Task: estimate the hybrid DFT (HSE06) result for NbGaSi in Fdd2, orthorhombic.
Answer: magnetic moment 0.00 μB/atom

Q: What does r²SCAN+U give for Rb2Ba4Mn5TeO18 in R-3m, rhombohedral?
A: The bulk modulus is 103 GPa.

Q: What does r²SCANh give for FrRb11(OCN)12 in C2?
A: The density is 3.12 g/cm³ and the energy above competing phases is 37 meV/atom.

Task: estimate the r²SCAN+rVV10 result for Mg2FeRu3Os2Si8 in P-1.
Answer: magnetic moment 0.00 μB/atom